DFT results

GaV₅Ge₂ [C2/c], neutral point defect Ge(Ga), calculated in a cell of 32 atoms by HISS => D(E) averaged from about 0.4 eV below to about 0.4 eV above E_F 0.494 states/eV per atom